Compound, System, Functional, Remark, Relative energy with respect to the ferroelectric Pca2_1 phase [meV per formula unit]
"(La, P)-codoped t-HfO2 (P42/nmc) with dopants on 6.25% and 6.25% of cation sites, respectively", "unstressed, disorder represented by a single Hf28La2P2O64 quasirandom cell", LDA, "the same calculation in r2SCAN+rVV10 missed its lab check; the polar phase is strongly distorted; the tetragonal cell is distorted, and is tetragonal only on average", -91.8